According to r2SCAN, Sn-site Pb (next to 10 Nb and 2 Ta) in Ta₂Nb₁₀Sn₃As [Pmmm, no. 47] (1/6 substitution) has a density of states within about 0.4 eV of the Fermi energy of 0.931 states/eV per atom.

According to r2SCAN, Ga substituting for In in Ti6In2N [P4/mmm] (1 in 8) has a density of states within about 0.4 eV of the Fermi energy of 1.039 states/eV per atom.

At the HSE06 level, CaAlSi [I4₁md, no. 109] shows a density of states within about 0.4 eV of the Fermi energy of 0.285 states/eV per atom.

According to HISS, Pt-site Al in PtAu₂Cu₄ [I4/mmm, no. 139] (1/4 substitution) has a density of states within about 0.4 eV of the Fermi energy of 0.221 states/eV per atom.

At the BEEF-vdW level, La2Au3Al4Ge [P-4m2] shows a density of states within about 0.4 eV of the Fermi energy of 0.425 states/eV per atom.

According to HSE06, As substituting for Ge (4-fold site) in LiLaGe2 [Pnma] (1 in 16) has a density of states within about 0.4 eV of the Fermi energy of 0.222 states/eV per atom.

According to r2SCAN, Si-site Ga (site 2 of 3) in La₂Pt₃SnSi₄ [C222, no. 21] (1/12 substitution) has a density of states within about 0.4 eV of the Fermi energy of 0.312 states/eV per atom.

According to mBEEF, Au substituting for Cu (next to 6 Cu and 6 Ir) in Ir3PtCu4 [C2/m] (1 in 16) has a density of states within about 0.4 eV of the Fermi energy of 1.088 states/eV per atom.